{"compound": "C15 V2Zr", "space_group": "Fd-3m, #227", "method": "r2SCAN", "mean Bader basin volume (Zr) [Å³]": 16.8, "mean Bader basin volume (V) [Å³]": 17.1}